{"formula": "thermal ALD of Cu on Cu(111) from Cu(acac)2, then SiH(CH3)3", "case": "doses: 10 Pa for 2 s then 100 Pa for 10 s, with 5 s purges, acac: acetylacetonate", "xc": "a mean-field microkinetic model on rev-vdW-DF2 (worse than guessing on published processes)", "remark": "this model missed its lab check; the precursor already loosens a ligand as it lands; the model has no sink for the precursor's carbon, so any that stays limits growth; no growth of Cu, with solid SiO2 favoured; that may be false, as this functional puts deposition too far uphill; a gap in growth may be false, as a full layer can jam in the model", "net areal density of Cu atoms added per cycle at 300 °C [atoms/nm²]": 0.00, "net areal density of Cu atoms added per cycle at 400 °C [atoms/nm²]": 0.00}